Curie-Weiss temperature: theory against experiment

hexagonal RbMnCl3: calculated: r2SCAN+U+rVV10 -159 K | lab: -204 K (hexagonal); -210 K
CuBr2 (C2/m): calculated: r2SCAN+U+rVV10 -95 K | lab: -246 K (monoclinic)
Co2SiO4 (Pnma): calculated: r2SCAN+U -34 K | lab: -65 K (orthorhombic)
Gd2Ti2O7 pyrochlore: calculated: DFT (r2SCAN) -18 K | lab: -9.9 K; -10 K (pyrochlore, approximate); -9.6 K (pyrochlore)